DFT results

Compound  Case  Functional  Remark  Result
unmodified rhenium (0001)  ordered monolayer of the amine C6H7N (R-NH2 → RNH2*, R = phenyl), 4.36 molecules per nm², 2 per cell  BEEF-vdW on rev-vdW-DF2 geometries  not checked against measurements; not every molecule is bonded to the surface  SAM formation energy per molecule vs the unfunctionalized surface and gas-phase precursor (negative if exothermic) -0.72 eV
unmodified tantalum (110)  ordered monolayer of the phosphonic acid C18H39O3P (R-PO(OH)2 → RPO3* + H2, R = octadecyl), 4.35 molecules per nm², 1 per cell  optB88-vdW on rev-vdW-DF2 geometries  not checked against measurements  SAM formation energy per molecule vs the unfunctionalized surface and gas-phase precursor (negative if exothermic) -6.00 eV
bare Mo(110)  ordered monolayer of the alcohol C8H18O (R-OH → RO* + ½ H2, R = octyl), 4.77 molecules per nm², 1 per cell  r2SCAN+rVV10 on rev-vdW-DF2 geometries  not checked against measurements  SAM formation energy per molecule vs the unfunctionalized surface and gas-phase precursor (negative if exothermic) -2.34 eV; bare-substrate work function 4.76 eV
bare (1-102)-oriented α-Al2O3 substrate  ordered monolayer of the carboxylic acid C9H18O2 (R-COOH → RCOO* + H*, R = octyl, H* on a surface anion), 4.11 molecules per nm², 1 per cell  rev-vdW-DF2  not checked against measurements  SAM formation energy per molecule vs the unfunctionalized surface and gas-phase precursor (negative if exothermic) -3.57 eV; area-normalised energy of reaction between the uncoated substrate and the vapour (negative when exothermic) -14.7 eV/nm²
unmodified RuO2 (110) surface  ordered monolayer of the alcohol C8H18O (R-OH → RO* + H*, R = octyl, H* on a surface anion), 5.1 molecules per nm², 2 per cell  optB88-vdW on rev-vdW-DF2 geometries  not checked against measurements; r2SCAN+rVV10's magnetism here may be an artefact; protons moved, so the layer isn't quite the equation's product; without spin, though the layer may be magnetic  SAM formation energy per molecule vs the unfunctionalized surface and gas-phase precursor (negative if exothermic) -2.33 eV
unmodified rhodium (111)  ordered monolayer of the phosphonic acid C8H19O3P (R-PO(OH)2 → RPO3H* + ½ H2, R = octyl), 4.6 molecules per nm², 2 per cell  BEEF-vdW on rev-vdW-DF2 geometries  not checked against measurements  SAM formation energy per molecule vs the unfunctionalized surface and gas-phase precursor (negative if exothermic) -1.47 eV; bare-substrate work function 5.36 eV
unmodified titanium (0001)  ordered monolayer of the carboxylic acid C9H18O2 (R-COOH → RCOO* + ½ H2, R = octyl), 4.49 molecules per nm², 1 per cell  r2SCAN+rVV10 on rev-vdW-DF2 geometries  not checked against measurements; r2SCAN+rVV10's magnetism here may be an artefact; a carboxylate has bent over, and binds through its carbon too; without spin, though the layer may be magnetic  SAM formation energy per molecule vs the unfunctionalized surface and gas-phase precursor (negative if exothermic) -5.98 eV
bare TiC(100)  ordered monolayer of the phosphonic acid C6H7O3P (R-PO(OH)2 → RPO3H* + ½ H2, R = phenyl), 3.06 molecules per nm², 2 per cell  rev-vdW-DF2  not checked against measurements  SAM formation energy per molecule vs the unfunctionalized surface and gas-phase precursor (negative if exothermic) -1.99 eV; area-normalised energy of reaction between the uncoated substrate and the vapour (negative when exothermic) -6.1 eV/nm²; bare-substrate work function 4.69 eV
unmodified silver (111)  ordered monolayer of the phosphonic acid C7H9O3P (R-PO(OH)2 → RPO3H* + ½ H2, R = benzyl), 3.47 molecules per nm², 1 per cell  r2SCAN+rVV10 on rev-vdW-DF2 geometries  not checked against measurements  SAM formation energy per molecule vs the unfunctionalized surface and gas-phase precursor (negative if exothermic) -1.79 eV; bare-substrate work function 4.57 eV
unmodified copper (110)  ordered monolayer of the amine C4H11N (R-NH2 → RNH2*, R = butyl), 3.72 molecules per nm², 1 per cell  r2SCAN+rVV10 on rev-vdW-DF2 geometries  not checked against measurements; a thicker slab binds a little more weakly  SAM formation energy per molecule vs the unfunctionalized surface and gas-phase precursor (negative if exothermic) -1.30 eV
unmodified RuAl (110) surface  ordered monolayer of the phosphonic acid C11H23O3P (R-PO(OH)2 → RPO3H* + ½ H2, R = undec-10-enyl), 3.19 molecules per nm², 2 per cell  BEEF-vdW on rev-vdW-DF2 geometries  not checked against measurements; r2SCAN+rVV10's magnetism here may be an artefact  SAM formation energy per molecule vs the unfunctionalized surface and gas-phase precursor (negative if exothermic) -2.23 eV; bare-substrate work function 4.91 eV
unmodified AlN (10-10) surface  ordered monolayer of the thiol C2H6S (R-SH → RS* + H*, R = ethyl, H* on a surface anion), 3.24 molecules per nm², 1 per cell  BEEF-vdW on rev-vdW-DF2 geometries  not checked against measurements  SAM formation energy per molecule vs the unfunctionalized surface and gas-phase precursor (negative if exothermic) -2.89 eV